First-principles data

When S on O's site next to a vacancy of O in monoclinic HfO2 in P21/c (charge -1, spin 1/2, on the O site with 3 Hf at a mean 2.08 Å and the O site with 3 Hf at a mean 2.08 Å, about C1 symmetry, nucleus: Hf with 6 O at 2.04 to 2.31 Å and 1 S at 2.40 Å, 4.46 Å from the atom with the most spin) is calculated with DD-PBE0 on HSE06 geometries (remark: hardly checked against measurements for such a metal; this charge is never the stable one; the orbital term is left out, and may be large; the isotropic part lacks core polarization), the isotropic component of the ¹⁷⁷Hf hyperfine tensor is 24.2 MHz and the ¹⁷⁷Hf anisotropic hyperfine parameter b (A∥ = a + 2b) is 1.34 MHz.